DD-PBE0 on HSE06 geometries run on wurtzite GaN (No. 186), silicon incorporated on the gallium sublattice neighboring lithium incorporated on the gallium sublattice, charge +1, spin 1, about C1 symmetry, nucleus: Ga with 4 N at 1.92 to 1.95 Å, 1.95 Å from the atom with the most spin finished: e²qQ/h for ⁶⁹Ga = 12.9 MHz, atomic spin population (Voronoi partitioning) = -0.006 electrons